At the DFT (r2SCAN) level, the (100) facet of tetragonal Cd2S2SeZn [I-4m2] (8.1 Å film) shows an electron affinity of 4.03 eV.

At the SevenNet-l3i5 (machine-learned potential) level, orthorhombic GaSiTi2 [Pmc21] shows a volume of 15.9 Å³ per atom.

At the PBE+D3(BJ) level, monoclinic PtS2Se2Sn [Pm] shows a shear modulus (Hill average) of 28.48 GPa, a Young's modulus (Hill average) of 70.74 GPa and a Poisson's ratio (Hill average) of 0.242.

At the DFT (PBEsol) level, the (11-20) facet of rhombohedral AgCuLi4Sb2 [R3m] (11.5 Å film) shows an ionization potential of 3.63 eV.

According to DFT (PBE), the (0001) facet of alpha-quartz silica (7.3 Å film) has an ionization potential of 8.23 eV. In experiments on SiO2 (amorphous), the ionisation energy is 9.4 eV.

At the DFT (PBE) level, the (11-20) facet of trigonal AlAsGaN [P3m1] (5.4 Å film) shows a surface energy of 0.36 J/m².

At the r2SCAN+rVV10 level, rhombohedral GeMg2O6Si [R3] shows a theoretical band gap of 5.09 eV.

According to HSE06@PBE, trigonal GeO8Si2Sn [P3] has a theoretical band gap of 4.58 eV.

According to DFT (PBE), a (001)-oriented slab of titanium disilicide (TiSi2) (about 8 Å thick, with Nb for the outermost Ti) has a density of states within about 0.2 eV of the Fermi level of 0.771 states/eV per atom.

At the DFT (LDA) level, a neutral Ag interstitial in AgSbTe2 [R-3m] (28-atom cell) shows a density of states within about 0.4 eV of the Fermi level of 0.270 states/eV per atom.

At the RPBE level, a nanosheet of monoclinic NbS4Ta [P2/m] (2 layers) shows a work function of 5.15 eV.

At the DFT (PBE) level, B substituting for Si in GeSiO4 [Cmmm] (1 in 4) (remark: doubtful) shows a substitution energy of 4.79 eV.

According to GFN1-xTB (tight binding), rhombohedral C2N3Ti5 [R-3m] has a bulk modulus of 249 GPa.

According to DFT (PBEsol), a neutral Nb-on-Na antisite in NaLiTaNbO6 [R3] (40-atom cell) (remark: doubtful) has a largest spin moment on one atom of 0.612 μB.

At the DFT (PBE) level, orthorhombic Fe2Ni3 [Immm] shows a lattice constant a of 2.519 Å, a lattice constant b of 3.531 Å, a lattice constant c of 12.70 Å, a density of 8.462 g/cm³, a mean distance to the nearest neighbour of 2.498 Å and a shortest distance between two atoms of 2.493 Å.

According to revPBE+D3(BJ), Ag2Bi2TeSCl4 [Amm2] (remark: doubtful: it includes the strain energy of another functional's geometry) has an energy of mixing from AgBiSCl2 and AgBiTeCl2 in the Cmcm structure of -3.143 meV/atom.